{"compound": "rhombohedral Cr1 F6 Rb1", "space_group": "R-3, #148", "system": "(0001)-plane biaxial strain: -3.6%", "method": "r2SCAN", "remark": "doubtful", "strain energy E_s [meV per atom]": 6.788}
{"compound": "monoclinic Cd1 Mg2 Te4 Zn1", "space_group": "Cm, #8", "system": "+1.5% [010] uniaxial strain", "method": "PBEsol", "strain energy E_s [meV per atom]": 0.872, "longitudinal stress in uniaxial tension (+) or compression (−) [GPa]": 0.576}
{"compound": "trigonal Al1 Ga1 N1 P1", "space_group": "P3m1, #156", "system": "+1.5% [0001] uniaxial strain", "method": "MACE-MPA-0+D3(BJ) (machine-learned potential)", "strain energy E_s [meV per atom]": 1.804, "longitudinal stress in uniaxial tension (+) or compression (−) [GPa]": 2.529}
{"compound": "wurtsalt ZnZrN2", "space_group": "P3m1, #156", "system": "(0001)-plane biaxial strain: -1.5%", "method": "LDA", "strain energy E_s [meV per atom]": 7.765, "mean in-plane stress σ_∥ (positive = tensile) [GPa]": -7.131}
{"compound": "Zr6Al2GaC3", "space_group": "C2/m", "system": "-3% biaxial strain in the (001) plane, other dimensions held", "method": "PET-OMAD-S (machine-learned potential)", "strain energy E_s [meV per atom]": 29.46, "mean in-plane stress σ_∥ (positive = tensile) [GPa]": -9.981}
{"compound": "monoclinic Ge1 Pb1 Se2 Sn2 Te2", "space_group": "Pm, #6", "system": "(001)-plane biaxial strain: +0.8%", "method": "rVV10", "strain energy E_s [meV per atom]": 0.852, "mean in-plane stress σ_∥ (positive = tensile) [GPa]": 0.535}
{"compound": "NiAs-type SnCu", "space_group": "P63/mmc, #194", "system": "(10-10)-plane biaxial strain: +2.4%, cell clamped out of plane", "method": "HSE03", "strain energy E_s [meV per atom]": 11.76, "mean in-plane stress σ_∥ (positive = tensile) [GPa]": 3.757}
{"compound": "RbCdCl3", "space_group": "P63/mmc", "system": "-0.75% biaxial strain in the (10-10) plane", "method": "PET-OMat-S (machine-learned potential)", "strain energy E_s [meV per atom]": 0.312, "mean in-plane stress σ_∥ (positive = tensile) [GPa]": -0.221}
{"compound": "tetragonal Ca1 Cs2 I4", "space_group": "I4/mmm, #139", "system": "(001)-plane biaxial strain: -0.8%", "method": "PBEsol", "strain energy E_s [meV per atom]": 0.582, "mean in-plane stress σ_∥ (positive = tensile) [GPa]": -0.243}
{"compound": "monoclinic Hf2 S5 Se1 Ti1", "space_group": "Cm, #8", "system": "+4.5% [100] uniaxial strain", "method": "PET-OMAD-S+D3(BJ) (machine-learned potential)", "strain energy E_s [meV per atom]": 5.531, "longitudinal stress in uniaxial tension (+) or compression (−) [GPa]": 1.799}
{"compound": "HfGeO4", "space_group": "I41/a", "system": "+2.4% uniaxial strain along [100]", "method": "PET-OMat-S (machine-learned potential)", "strain energy E_s [meV per atom]": 5.696, "longitudinal stress in uniaxial tension (+) or compression (−) [GPa]": 7.302}
{"compound": "monoclinic Hf1 O8 Sr1 V2", "space_group": "C2/m, #12", "system": "+1.5% [001] uniaxial strain, lateral dimensions fixed", "method": "PBEsol", "strain energy E_s [meV per atom]": 1.091, "longitudinal stress in uniaxial tension (+) or compression (−) [GPa]": 1.491}